Simulation summary

amorphous SiO2 with a surface OH density of 4.1 nm⁻², band of the rock of CH3 bonded to N (mixed with the rock of CH3 bonded to C; rock of CH2 bonded to C and N; the lower in wavenumber of 2 such; 4 modes per cell) at the reacting site before the step (O)2Hf(NEtMe)2* + H2O → (O)2Hf(NEtMe)(OH)* + HNEtMe (earlier: Hf(NEtMe)4 binds at O-H and loses NEtMe as HNEtMe, then the grafted group loses NEtMe as HNEtMe to another O-H), 1.5 nm² cell; rev-vdW-DF2 (remark: not checked against measurements; one small patch, and a learned potential made the glass); infrared intensity (per cell, field normal to the surface): 11 km/mol